Computed values

the aqueous conversion of [Cd(C2H4O7P2)(H2O)4]²⁻ (distorted octahedral, singlet, ligand bound by 2 phosphoryl O, protonated at alcohol O) to [Cd(C2H5O7P2)(OH)(H2O)2]²⁻ (trigonal bipyramidal, singlet, ligand bound by 2 phosphoryl O, protonated at alcohol O and phosphoryl O), balanced by liquid water; ligand, in any protonation state: 1-hydroxyethane-1,1-diphosphonate by ωB97M-V/SMD//B3LYP-D4 with no outer waters (remark: not checked against measurements) → standard Gibbs free energy change at 25 °C 2.2 kJ/mol
aqueous conversion of [In(C4H5O4)(OH)(H2O)4]⁺ (octahedral, singlet, ligand bound by 1 carboxyl O, protonated at carboxyl O) to [In(C4H5O4)(OH)(H2O)3]⁺ (octahedral, singlet, ligand bound by 2 carboxyl O, protonated at carboxyl O), balanced by liquid water; ligand, in any protonation state: succinate by ωB97M-V/SMD//B3LYP-D4 with no outer waters (remark: not checked against measurements) → standard Gibbs free energy change at 25 °C -7.6 kJ/mol
aqueous conversion of [Pb(NO3)(H2O)4]⁺ (roughly square pyramidal, singlet, ligand bound by 1 O) to [Pb(NO3)(H2O)4]⁺ (pentagonal pyramidal, singlet, ligand bound by 2 O), ligand, in any protonation state: nitrate by r²SCAN-D4/SMD//B3LYP-D4 with no outer waters (remark: not checked against measurements) → standard Gibbs free energy change at 25 °C -8.1 kJ/mol
aqueous conversion of [Cu(C10H12N2O8)(H2O)]³⁻ (tetrahedral, singlet, ligand bound by 2 amine N and 1 carboxyl O) to [Cu(C10H12N2O8)]³⁻ (trigonal bipyramidal, singlet, ligand bound by 2 amine N and 3 carboxyl O), balanced by liquid water; ligand, in any protonation state: ethylenediaminetetraacetate by ωB97M-V/SMD//B3LYP-D4 with 12 explicit outer waters and a learned potential's vibrations (remark: not checked against measurements; unsure by about 10 kJ/mol) → standard Gibbs free energy change at 25 °C 23.0 kJ/mol
aqueous conversion of [Ca(HO2)(H2O)6]⁺ (distorted dodecahedral, singlet, ligand bound by 1 O and 1 OH, protonated at coordinated O) to [Ca(HO2)(H2O)5]⁺ (pentagonal bipyramidal, singlet, ligand bound by 1 O and 1 OH, protonated at coordinated O), balanced by liquid water; ligand, in any protonation state: peroxide by PBE0-D3(BJ)/SMD//B3LYP-D4 with no outer waters (remark: not checked against measurements) → standard Gibbs free energy change at 25 °C -9.4 kJ/mol
aqueous conversion of [Zn(C2H8N2)(H2O)4]²⁺ (octahedral, singlet, ligand bound by 2 amine N) to [Zn(C2H8N2)(H2O)3]²⁺ (trigonal bipyramidal, singlet, ligand bound by 2 amine N), balanced by liquid water; ligand, in any protonation state: ethylenediamine by r²SCAN-D4/SMD//B3LYP-D4 with no outer waters (remark: not checked against measurements) → standard Gibbs free energy change at 25 °C 5.7 kJ/mol
the aqueous conversion of [AlF(OH)(H2O)4]⁺ (octahedral, singlet) to [AlF(OH)(H2O)3]⁺ (trigonal bipyramidal, singlet), balanced by liquid water by r²SCAN-D4/SMD//B3LYP-D4 with no outer waters (remark: not checked against measurements) → standard Gibbs free energy change at 25 °C 13.1 kJ/mol
the aqueous conversion of [VO2(H2PO4)(H2O)3] (distorted octahedral, singlet, ligand bound by 1 phosphoryl O, protonated at phosphoryl O ×2) to [VO2(H2PO4)(H2O)2] (trigonal bipyramidal, singlet, ligand bound by 1 phosphoryl O, protonated at phosphoryl O ×2), balanced by liquid water; ligand, in any protonation state: phosphate by PBE0-D3(BJ)/SMD//B3LYP-D4 with no outer waters (remark: not checked against measurements) → standard Gibbs free energy change at 25 °C -15.6 kJ/mol
aqueous conversion of [Bi(HO2)2(H2O)4]⁺ (roughly octahedral, singlet, ligand bound by 2 O, protonated at O ×2) to [Bi(HO2)2(H2O)3]⁺ (square pyramidal, singlet, ligand bound by 2 O, protonated at O ×2), balanced by liquid water; ligand, in any protonation state: peroxide by ωB97M-V/SMD//B3LYP-D4 with no outer waters (remark: not checked against measurements) → standard Gibbs free energy change at 25 °C -2.1 kJ/mol
aqueous conversion of [CeF(H2O)7]²⁺ (distorted dodecahedral, doublet) to [CeF(H2O)8]²⁺ (tricapped trigonal prismatic, doublet), balanced by liquid water by r²SCAN-D4/SMD//B3LYP-D4 with no outer waters (remark: not checked against measurements; Ce's f orbital was held fixed, which can move it by several kJ/mol) → standard Gibbs free energy change at 25 °C 3.9 kJ/mol
aqueous conversion of [Al(C3H2O4)(OH)(H2O)3] (octahedral, singlet, ligand bound by 2 carboxyl O) to [Al(C3H2O4)(OH)(H2O)2] (trigonal bipyramidal, singlet, ligand bound by 2 carboxyl O), balanced by liquid water; ligand, in any protonation state: malonate by r²SCAN-D4/SMD//B3LYP-D4 with no outer waters (remark: not checked against measurements) → standard Gibbs free energy change at 25 °C 9.0 kJ/mol
aqueous conversion of [Zn(C6H5O7)(H2O)3]⁻ (octahedral, singlet, ligand bound by 1 alcohol OH and 2 carboxyl O, protonated at coordinated alcohol O) to [Zn(C6H5O7)(H2O)2]⁻ (trigonal bipyramidal, singlet, ligand bound by 1 alcohol OH and 2 carboxyl O, protonated at coordinated alcohol O), balanced by liquid water; ligand, in any protonation state: citrate by r²SCAN-D4/SMD//B3LYP-D4 with no outer waters (remark: not checked against measurements) → standard Gibbs free energy change at 25 °C 9.1 kJ/mol